Al6Re in Cmcm, 0.2 at.% excess Al by RPBE + dilute-defect thermodynamics (remark: the same calculation in r2SCAN missed its lab check on diffusion in compounds) => effective activation energy for diffusion via Al vacancies along the b axis at 300 °C (formation + migration) 1.79 eV, Q_eff for Al interstitial-mediated diffusion, ∥ b, 300 °C (E_f + Em) 1.74 eV